Calculated properties

Formula	Method	Active dopant at the surface [10¹⁹ cm⁻³]
Ge with an initial Ga concentration of 4×10²⁰ cm⁻³ to a depth of 60 nm and a bulk P concentration of 1×10¹⁷ cm⁻³ after 0.03 s of diffusion at 800 °C	VASP (r²SCAN) with the Fermi model	39.8